Computed values

formula  space group  system  method  mean transverse strain [%]
Cu2O  R-3m, rhombohedral  ε_[1-100] = +1.2%, uniaxial  PBEsol  -0.583
3R-MoS2  -  ε_[11-20] = +1.2%, uniaxial  PBE+D3(BJ)  -0.270